Calculated properties

- Pb4PtLi [I4/mcm]: G0W0@r²SCAN lifetime of electrons at 2 eV by G0W0 9.76 fs, inelastic mean free path of electrons at 2 eV by G0W0 6.0 nm, inelastic mean free path of electrons at 5 eV by G0W0 1.7 nm, lifetime of holes at 2 eV by G0W0 10.3 fs, inelastic mean free path of holes at 2 eV by G0W0 4.0 nm
- Ti4N [Cmmm]: G0W0@r²SCAN lifetime of electrons at 2 eV by G0W0 4.2 fs, inelastic mean free path of electrons at 2 eV by G0W0 1.0 nm, inelastic mean free path of electrons at 5 eV by G0W0 0.3 nm, lifetime of holes at 2 eV by G0W0 2.0 fs, inelastic mean free path of holes at 2 eV by G0W0 0.59 nm
- L12 AgCu3: G0W0@r²SCAN lifetime of electrons at 2 eV by G0W0 13.4 fs, inelastic mean free path of electrons at 2 eV by G0W0 19.4 nm, inelastic mean free path of electrons at 5 eV by G0W0 3.2 nm, lifetime of holes at 2 eV by G0W0 22.8 fs, inelastic mean free path of holes at 2 eV by G0W0 3.6 nm
- GaTa [P4/mmm]: G0W0@r²SCAN lifetime of electrons at 2 eV by G0W0 7.4 fs, inelastic mean free path of electrons at 2 eV by G0W0 4.6 nm, inelastic mean free path of electrons at 5 eV by G0W0 1.4 nm, lifetime of holes at 2 eV by G0W0 9.3 fs, inelastic mean free path of holes at 2 eV by G0W0 4.9 nm
- Al2Zn4Sr3 [C2/m]: G0W0@r²SCAN lifetime of electrons at 2 eV by G0W0 4.4 fs, inelastic mean free path of electrons at 2 eV by G0W0 2.0 nm, inelastic mean free path of electrons at 5 eV by G0W0 0.75 nm, lifetime of holes at 2 eV by G0W0 2.2 fs, inelastic mean free path of holes at 2 eV by G0W0 1.2 nm
- Cu4CaAs2 [R-3m]: G0W0@r²SCAN lifetime of electrons at 2 eV by G0W0 12.7 fs, inelastic mean free path of electrons at 2 eV by G0W0 6.3 nm, inelastic mean free path of electrons at 5 eV by G0W0 1.8 nm, lifetime of holes at 2 eV by G0W0 9.7 fs, inelastic mean free path of holes at 2 eV by G0W0 2.29 nm
- Sc2SbTe [P63/mmc]: G0W0@r²SCAN lifetime of electrons at 2 eV by G0W0 2.1 fs, inelastic mean free path of electrons at 2 eV by G0W0 0.4 nm, inelastic mean free path of electrons at 5 eV by G0W0 0.7 nm, lifetime of holes at 2 eV by G0W0 10.8 fs, inelastic mean free path of holes at 2 eV by G0W0 3.9 nm
- Bi3Te2Se2 [C2/m]: G0W0@r²SCAN lifetime of electrons at 2 eV by G0W0 5.1 fs, inelastic mean free path of electrons at 2 eV by G0W0 2.7 nm, inelastic mean free path of electrons at 5 eV by G0W0 2.2 nm, lifetime of holes at 2 eV by G0W0 16.5 fs, inelastic mean free path of holes at 2 eV by G0W0 5.3 nm